Simulation summary

[LDA] (Sr, Ti)-codoped w-GaN with Sr on 25% and Ti on 25% of cation sites, 0 GPa, Ga24Sr12Ti12N48 quasirandom supercell, single configuration, one polar domain (remark: the same calculation in r2SCAN+rVV10 missed its lab check): piezoelectric constant d33 = 11.5 pm/V, piezoelectric constant d31 = -4.6 pm/V, piezoelectric constant d15 = -5.3 pm/V, piezoelectric constant d33,f of a clamped film (along c) = 6.74 pm/V
[HSE06] polar o-phase ZrO2 (Pca2_1) doped with Sr on 3.12% of cation sites, with 1.56% of the O sites vacant for charge compensation and a further 1.56% vacant uncompensated, 0 GPa, Zr31SrO62 quasirandom supercell, single configuration, single domain, 1-axis on the long axis, 3-axis on the polarization vector as defined from cubic fluorite (remark: not checked against measurements): piezoelectric constant d33 = -1.9 pm/V, piezoelectric constant d31 = -3.1 pm/V, piezoelectric constant d32 = -2.8 pm/V, piezoelectric constant d15 = -3.5 pm/V, piezoelectric constant d24 = 7.3 pm/V, piezoelectric constant d33,f of a clamped film (along c) = -3.62 pm/V
[HSE06] wurtzite GaN containing 25 at.% chromium relative to total cations, 0 GPa, Ga36Cr12N48 quasirandom supercell, single configuration, one polar domain (remark: the same calculation in r2SCAN+rVV10 missed its lab check; uncertain, as one strain is very soft; an electronic state is unsure): piezoelectric constant d33 = 5.7 pm/V, piezoelectric constant d31 = -2.3 pm/V, piezoelectric constant d15 = -0.1 pm/V
[HSE06] Ho-doped polar orthorhombic Hf0.5Zr0.5O2 (Pca2₁) with Ho on 18.8% of cation sites and charge-compensating vacancies on 4.69% of O sites, 0 GPa, Hf13Zr13Ho6O61 quasirandom supercell, single configuration, single domain, 1-axis on the long axis, 3-axis on the polarization vector as defined from cubic fluorite (remark: not checked against measurements; the polar phase is strongly distorted; a more distorted form of the stress-free polar phase is lower; functionals disagree widely): piezoelectric constant d33 = -0.2 pm/V, piezoelectric constant d33,f of a clamped film (along c) = -0.42 pm/V
[HSE06] polar orthorhombic (Pca21) Hf0.25Zr0.75O2 with Ca on 6.25% of the cation sites and compensating vacancies on 3.12% of the O sites, stress-free, one quasi-random Zr23Hf7Ca2O62 cell, single domain, axis 1 the long one and 3 along the polarization as counted from fluorite (remark: not checked against measurements): piezoelectric constant d33 = -0.9 pm/V, piezoelectric constant d31 = -2.4 pm/V, piezoelectric constant d32 = -3.0 pm/V, piezoelectric constant d15 = -3.5 pm/V, piezoelectric constant d24 = 6.3 pm/V, piezoelectric constant d33,f of a clamped film (along c) = -2.53 pm/V
[PBEsol] polar orthorhombic (Pca21) HfO2 with S on 6.25% of the anion sites, stress-free, Hf32O60S4 cell, single domain, axis 1 the long one and 3 along the polarization as counted from fluorite (remark: not checked against measurements): piezoelectric constant d33 = -3.9 pm/V, piezoelectric constant d31 = 0.2 pm/V, piezoelectric constant d32 = -3.9 pm/V, piezoelectric constant d15 = -3.0 pm/V, piezoelectric constant d24 = 9.9 pm/V, piezoelectric constant d33,f of a clamped film (along c) = -5.33 pm/V
[PBEsol] polar orthorhombic (Pca21) Hf0.5Zr0.5O2 with Y on 6.25% of the cation sites and H on 3.12% of the anion sites, stress-free, one quasi-random Hf15Zr15Y2O62H2 cell, single domain, axis 1 the long one and 3 along the polarization as counted from fluorite (remark: not checked against measurements): piezoelectric constant d33 = -2.3 pm/V, piezoelectric constant d31 = -1.9 pm/V, piezoelectric constant d32 = -2.5 pm/V, piezoelectric constant d15 = -2.3 pm/V, piezoelectric constant d24 = 8.2 pm/V, piezoelectric constant d33,f of a clamped film (along c) = -3.74 pm/V
[r2SCAN+rVV10] Sr,W-codoped polar orthorhombic HfO2 (Pca2₁) with 6.25% Sr and 6.25% W on the cation sites, 0 GPa, Hf28Sr2W2O64 quasirandom supercell, single configuration, single domain, 1-axis on the long axis, 3-axis on the polarization vector as defined from cubic fluorite (remark: not checked against measurements): piezoelectric constant d33 = -2.6 pm/V, piezoelectric constant d31 = -4.7 pm/V, piezoelectric constant d32 = -1.5 pm/V, piezoelectric constant d15 = -3.0 pm/V, piezoelectric constant d24 = 7.6 pm/V, piezoelectric constant d33,f of a clamped film (along c) = -4.47 pm/V